Computed values

## In4 La5 Sc4 (No. 87)
DFT-r2SCAN results
plasma frequency: 1.59 eV
rms Fermi velocity: 2.18 ×10⁵ m/s
resistivity times mean free path: 45.1 ×10⁻¹⁶ Ω m²
lowest plasma frequency: 1.25 eV
highest plasma frequency: 2.11 eV
resistivity times mean free path along best axis: 25.2 ×10⁻¹⁶ Ω m²